Simulation summary

| formula | symmetry | method | remark | net moment [μB per atom] |
|---|---|---|---|---|
| In2Ge2Te | #166 | r2SCAN+rVV10 | - | 0.00 |
| CaMgTe2O8 | #13 | r2SCAN+rVV10 | - | 0.00 |
| Mg4ReIn8Sn3As16 | I-4m2 | r2SCAN+rVV10 | - | 0.00 |
| Gd3Ga2 | #127 | r2SCAN meta-GGA | the magnetic order is undecided | 0.00 |